Calculated properties

Q: What does a hydrogen-like model (on r2SCAN+rVV10's band mass) give for the calcium interstitial (Ca_i) in BiGa2P [I-42d, No. 122] (remark: a hydrogen-like estimate)?
A: The defect's donor level, below the conduction-band bottom is 0.00 eV and the defect's deepest level, from the nearer band edge is 0.01 eV.

Q: What does r2SCAN+rVV10 give for Tb2FeC4 [Ibam]?
A: The volume is 12.9 Å³ per atom.